Q: What does DFT (r2SCAN) give for CaHf<sub>2</sub>P<sub>3</sub> (P-3m1)?
A: The shear modulus G is 74 GPa and the E-modulus is 179 GPa.

Q: What does r2SCAN+rVV10 give for MgAl<sub>2</sub>Te<sub>2</sub>S<sub>2</sub> (R-3m)?
A: The shear modulus G is 19 GPa and the E-modulus is 48 GPa.

Task: estimate the DFT (r2SCAN) result for Zr<sub>4</sub>Rh<sub>2</sub>N (Fd-3m).
Answer: shear modulus G 66 GPa and E-modulus 176 GPa

Task: estimate the DFT (r2SCAN) result for chalcopyrite CuGaS<sub>2</sub>.
Answer: shear modulus G 39 GPa and E-modulus 103 GPa

Task: estimate the r2SCAN+rVV10 result for AgCuAl<sub>2</sub>S<sub>4</sub> (I-42m).
Answer: shear modulus G 27 GPa and E-modulus 73 GPa

Task: estimate the r2SCAN+rVV10 result for CsMo<sub>3</sub>Se<sub>3</sub> (P6<sub>3</sub>/m).
Answer: shear modulus G 20 GPa and E-modulus 51 GPa

Q: What does DFT (r2SCAN) give for InAlO<sub>3</sub> (R-3)?
A: The shear modulus G is 98 GPa and the E-modulus is 254 GPa.

Task: estimate the DFT (r2SCAN) result for Cu2GeTeS2 (Cc).
Answer: shear modulus G 31 GPa and E-modulus 81 GPa

Q: What does DFT (r2SCAN) give for Mg<sub>5</sub>CdO<sub>6</sub> (P-3m1)?
A: The shear modulus G is 109 GPa and the E-modulus is 267 GPa.

Q: What does DFT (r2SCAN) give for Ta<sub>3</sub>Mo (Fm-3m)?
A: The shear modulus G is 63 GPa and the E-modulus is 173 GPa.

Task: estimate the r2SCAN+rVV10 result for Ac4P3S (Cmmm).
Answer: shear modulus G 44 GPa and E-modulus 110 GPa

Q: What does DFT (r2SCAN) give for SrLaCd (I4/mmm)?
A: The shear modulus G is 12 GPa and the E-modulus is 31 GPa.